First-principles data

compound	space group	system	method	remark	substitution energy [eV]
barium lanthanum manganese sulfide BaLaMn$_{2}$S$_{5}$	#123	I on the S site (site 2 of 2), sublattice concentration 1/20	r2SCAN meta-GGA	not the ground state	0.77
barium platinum silicide Ba$_{2}$Pt$_{5}$Si	#107	In on the Si site, sublattice concentration 1/4	PET-MAD-S 1.6 (machine-learned potential)	-	1.79
InAl$_{5}$P$_{4}$Sb$_{2}$	#1	Si on the P site (site 2 of 4), sublattice concentration 1/12	GGA-PBEsol	-	1.53
LaCuS2	P21/c	I substituting for S (3-fold site), 1 in 16	OFR2	doubtful: it includes the strain energy of another functional's geometry	1.81
intermetallic MgLaAg$_{2}$	#194	Au on the Ag site, sublattice concentration 1/16	r2SCAN meta-GGA	-	-1.11
In2AsSb	I-42d	S substituting for As, 1 in 8	r²SCAN+D3(BJ)	doubtful: it includes the strain energy of another functional's geometry	0.02
Ag$_{4}$TeO$_{4}$S	#198	Cu on the Ag site (3-fold site), sublattice concentration 1/16	HSE06 hybrid DFT	doubtful: it includes the strain energy of another functional's geometry	0.18
magnesium indium chloride MgInCl$_{3}$	#221	Se on the Cl site, sublattice concentration 1/24	MACE-MPA-0 (machine-learned potential)	doubtful: the cell's symmetry or starting geometry may have kept it from a lower structure	2.14